Simulation summary

B1 P1, free-standing 2D crystal | PW91 | ionization potential 5.15 eV
MnBi2Te4, sheet | hybrid DFT (HSE06) | ionization potential 5.24 eV
Cd1 Cl2, free-standing 2D crystal | DFT (r2SCAN) | ionization potential 8.36 eV
Hf2Sn2S3Se5, sheet | DFT (PBE) (remark: doubtful) | ionization potential 5.94 eV
SnO, sheet | DFT (r2SCAN) | ionization potential 5.68 eV
Bi5SbSeTe8, sheet, +1% biaxial strain in its plane | HSE06@PBE | ionization potential 5.57 eV
Cd2 Cl3 I5 Mg2, free-standing 2D crystal, +4% equibiaxial in-plane strain | DFT (PBEsol) | ionization potential 6.39 eV
Al2PBr, sheet | DFT (PBEsol) | ionization potential 4.81 eV
B2 N1 P1, free-standing 2D crystal, uniaxial strain of +1.6% parallel to the shortest primitive vector | hybrid DFT (HSE06) | ionization potential 5.71 eV
Hf2 Se6 Ti1, free-standing 2D crystal, ε$_{yy}$ = +2%, other strain components zero, y in-plane and ⊥ shortest lattice vector | DFT (PBEsol) | ionization potential 5.27 eV
Mo1 Te2, free-standing 2D crystal | r²SCAN+rVV10+SOC | ionization potential 4.95 eV
MoSeTe, sheet, +3.6% biaxial strain in its plane | DFT (PBE) | ionization potential 5.12 eV
Ga1 In2 Se3, free-standing 2D crystal, uniaxial strain of -0.5% parallel to the shortest primitive vector | WC | ionization potential 5.66 eV
Bi1 S3 Sb1, free-standing 2D crystal | DFT (PBE) | ionization potential 5.85 eV
S4 Sn1 Zr1, free-standing 2D crystal | DFT (PBE) | ionization potential 6.59 eV
Al6 S1 Se5, free-standing 2D crystal | PBE+D2 | ionization potential 5.94 eV
Bi2 Te3, free-standing 2D crystal | DFT (PBE) | ionization potential 5.45 eV
P1 Pb1 Te3, free-standing 2D crystal | HSE06@PBE | ionization potential 5.24 eV
BSb, sheet | DFT (PBE) | ionization potential 4.50 eV
TiPt2S2Se4, sheet, +2% uniaxial strain along a shortest lattice vector | DFT (LDA) (remark: doubtful) | ionization potential 5.92 eV
Mo1 Se4 W1, free-standing 2D crystal | HSEsol (remark: doubtful: the step to a band edge, which was taken from another method's bands, may not hold here) | ionization potential 5.45 eV
Ge2 Se1 Te1, free-standing 2D crystal, +2% in-plane uniaxial strain perpendicular to the shortest lattice vector | PBE0@PBE | ionization potential 4.72 eV
Sn2STe, sheet | DFT (PBEsol) | ionization potential 4.20 eV
Ge1 I2 La1 Lu1, free-standing 2D crystal, +2.4% equibiaxial in-plane strain | DFT (PBE) (remark: doubtful) | ionization potential 4.64 eV